Computed values

- one adsorbed Hf atom on an Al(110) substrate: r2SCAN+rVV10 (remark: this method missed its lab check on metal adatoms; the adatom is metastable, as it's lower once it enters or rearranges the surface) ΔE_ads from the free atom (negative = exothermic) -5.501 eV
- single W adatom on a pseudomorphic two-layer Ag film on W(110): RPBE (remark: the same calculation in r2SCAN+rVV10 missed its lab check on metal adatoms; a lower site may have been missed; the adatom is metastable, as it's lower once it enters or rearranges the surface; the added element's arrangement is assumed) ΔE_ads from the free atom (negative = exothermic) -2.138 eV